Simulation summary

* SmVO3 (space group Pnma), (121) surface: r²SCAN+U E$_{ads}$(H) on an anion -0.15 eV
* rocksalt MgS (space group Fm-3m, No. 225), carbon replacing sulfur ($\mathrm{C_{S}}$): r²SCAN, against HSE06's band edges donor ionization energy 2.44 eV, acceptor ionisation energy (E$_A$ − E$_V$) 1.61 eV, depth ΔE of the deepest defect level from the closer of E$_c$ and E$_v$ 1.82 eV
* Pt$_5$ScGe (space group P4/mmm, No. 123): r2SCAN meta-GGA lowest antisite pair formation energy 2.57 eV
* InScO$_3$ (space group R-3, No. 148), start: r²SCAN: G0W0@r²SCAN lowest direct QP gap from one-shot GW starting from r2SCAN 5.53 eV, lowest direct bandgap relative to the fundamental bandgap (one-shot GW from r2SCAN) 0.21 eV